First-principles data

With HSE06, we obtain for Ti incorporated on the Hf sublattice adjacent to interstitial N in monoclinic HfO₂ (P2₁/c, #14) (charge +2, spin 1/2, about C1 symmetry, nucleus: Hf with 7 O at 2.03 to 2.29 Å and 1 N at 2.93 Å, 2.93 Å from the atom with the most spin) (remark: the isotropic part lacks core polarization) a ¹⁷⁷Hf Fermi contact hyperfine interaction of 19.2 MHz and a ¹⁷⁷Hf dipolar HFC A_dip (A∥ = A_iso + 2A_dip) of 1.41 MHz.